| compound | case | theory | remark | initial-state O 1s binding-energy shift (relative to its element's mean in the defect-free film) [eV] |
|---|---|---|---|---|
| amorphous InGaZnO4 (cooled at 270 K/ps) | O atom (neighbours Ga at 1.86 Å (which has 4 O), Zn at 1.95 Å (4 O), In at 2.09 Å (4 O)), defect-free, quenched sample 2 | r²SCAN | not checked against measurements; a learned potential made the glass | 0.52 |